Simulation summary

Cs2CuInCl6 [I4/mmm, no. 139] by HSEsol => volume 27.1 Å³ per atom